Calculated properties

## B1 C1 La6 Mg4 (C2/m)
mBEEF results
remark: doubtful: it includes the strain energy of another functional's geometry
formation energy referenced to the Cmmm phases of Mg2La3C and Mg2La3B: -0.621 meV atom⁻¹